[MACE-MPA-0 (machine-learned potential)] HgZnSSe (P3m1): lowest optical phonon at the zone centre (negative if imaginary) = 37.40 cm⁻¹
[MACE-MPA-0 (machine-learned potential)] K₂CoNiF₆ (P4/mmm), +1% biaxial strain in the (001) plane: energy relative to the unstrained cell = 1.000 meV/atom, mean in-plane stress, positive in tension = 1.128 GPa
[PBE] beta-Sn₃N₄: lowest optical phonon at the zone centre (negative if imaginary) = 57.01 cm⁻¹
[PBE+D3(BJ)] WMoSe2Te2 (P-6m2), +2.4% biaxial strain in the (0001) plane: lattice constant a = 3.456 Å, lattice constant c = 13.12 Å, density = 8.476 g/cm³, mean distance to the nearest neighbour = 2.638 Å, shortest distance from Se to its first shell of neighbours = 2.572 Å, longest distance from Se to its first shell of neighbours = 2.572 Å
[optB86b-vdW] HfZrNb₂Si₄ (Pmmm) (remark: doubtful: it includes the strain energy of another functional's geometry): energy of formation = -0.4 eV/atom
[r2SCAN+D3(BJ)] Al₂PSb (P-4m2), +2.4% shear strain between [110] and [001]: calculated band gap = 0.9 eV
[SevenNet-l3i5 (machine-learned potential)] ZrIr₄Al (F-43m): lowest optical phonon at the zone centre (negative if imaginary) = -52.84 cm⁻¹
[PBEsol] BN (F-43m): density = 3.510 g/cm³, mean distance to the nearest neighbour = 1.562 Å, lattice constant a = 3.608 Å, shortest distance from B to another atom = 1.562 Å; vs measured: density 3.49 g/cm³ (cubic (c-BN)), a = 3.615 Å (zinc blende, high-pressure form)
[PET-OMAD-S (machine-learned potential)] In₄AlSb₅ (Cm): bulk modulus = 41 GPa
[r2SCAN] HfTiNb₂Si₄ (Pmmm): volume = 16 Å³/atom
[MACE-MPA-0 (machine-learned potential)] Tl₂ClI (Amm2), -4.5% uniaxial strain along [100]: lowest optical phonon at the zone centre (negative if imaginary) = -33.42 cm⁻¹
[PBE+rVV10L] CeNiSi₂ (Cmcm), -3% biaxial strain in the (001) plane: density of states within about 0.2 eV of the Fermi level = 1.000 states/eV per atom
[PET-MAD-S 1.6 (machine-learned potential)] MgGeN₂ (R-3m), +0.8% uniaxial strain along [0001]: volume = 9 Å³/atom
[r2SCAN] W₃CP₂ (R32) (remark: without LO-TO splitting): top optical phonon = 498 cm-1
[r2SCAN+rVV10] PdAu₃ (P-6m2): volume = 17 Å³/atom
[PBE] HfZr₃O₈ (I-42m) (remark: doubtful): hole mass (harmonic mean over directions) = 1.545 m_e
[vdW-DF-cx] CdSnO₃ (R32) (remark: doubtful: it includes the strain energy of another functional's geometry): energy of formation = -1.5 eV/atom
[r2SCAN] Cu₂SiP₂ (Pmmm): calculated band gap = 0.0 eV
[PBE] TaSi₂C₃ (P3m1): density of states within about 0.2 eV of the Fermi level = 0.383 states/eV per atom
[WC] Pb₃Cd₃STe₅ (Pmmm): density of states within about 0.4 eV of the Fermi level = 0.176 states/eV per atom
[HSE06] zinc-blende AlP: calculated band gap = 2.4 eV; vs measured: band gap 2.43 eV (zincblende, 300 K, indirect)
[PBE] TiPtNi₂Si₈ (Cmmm): density of states within about 0.4 eV of the Fermi level = 0.415 states/eV per atom
[HSE06] TaVS₅ (Pm): calculated band gap = 0.0 eV
[SevenNet-0+D3(BJ) (machine-learned potential)] 1T-SnSSe: volume = 23 Å³/atom
[r2SCAN] HfTiSn₂S₈ (C2/m), +4.5% shear strain between [100] and [010]: mean distance to the nearest neighbour = 2.493 Å, shortest distance from Hf to its first shell of neighbours = 2.528 Å, longest distance from Hf to its first shell of neighbours = 2.581 Å
[PET-OMat-S (machine-learned potential)] In2GaAl3P6 (P-4m2), -1% biaxial strain in the (110) plane: volume = 22 Å³/atom
[r2SCAN] WTiO₄ (Cmmm), +2.4% shear strain between [100] and [001]: density of states within about 0.2 eV of the Fermi level = 0.608 states/eV per atom
[MACE-MPA-0 (machine-learned potential)] HfMo3N4 (P2/m): energy of formation = -0.6 eV/atom
[PBE+D3(BJ)] CdI2-type PtO₂, +2.4% biaxial strain in the (0001) plane: strain normal to the (0001) plane = -2.855 %
[PET-MAD-S 1.6 (machine-learned potential)] Rb₂PbCdF₆ (P4/mmm) (remark: without LO-TO splitting): top optical phonon = 434 cm-1
[WC] TaWMoP₃ (P3m1): calculated band gap = 0.0 eV
[PBEsol] Ti₄Al₂CO (P-3m1): volume = 13 Å³/atom